Calculated properties

| crystal | space group | case | theory | result | experimental value |
|---|---|---|---|---|---|
| AlN | P63/mmc | - | GGA-PBEsol | wavenumber of the lowest-lying optical phonon at the Brillouin zone centre (negative if imaginary) 198.3 1/cm; lattice thermal conductivity (κ$_{xx}$ + κ$_{yy}$ + κ$_{zz}$)/3 at 300 K 52.40 W/mK; κ$_{lat}$ ⊥ c at 300 K 39.35 W/mK; phonon thermal conductivity along the c-axis at 300 K 78.50 W/mK; direction-averaged lattice contribution to the thermal conductivity at 300 K with every element isotopically pure 52.43 W/mK | AlN (P63mc): thermal conductivity 180 W/(m K) (ceramic, sintered), thermal conductivity 250 W/(m K) (ceramic); AlN (phase not stated): thermal conductivity 254 W/(m K) (ceramic, 293 K, sintered 24 h at 1900 C with Y2O3, grain boundary phase eliminated, 0.04 wt% O, laser flash) |
| Al1 As1 B2 P2 | I-4m2 | (100) biaxial strain, ε = -1.5% | r2SCAN+D4 | cell volume per atom 14.6 Å^3/atom | - |
| Al2B5N6P | R3m | +3% biaxial strain in the (0001) plane | HSE | cell volume per atom 8.3 Å^3/atom | - |
| CaMg2NSb | P4/mmm | - | r²SCAN | formation enthalpy -0.92 eV/atom | - |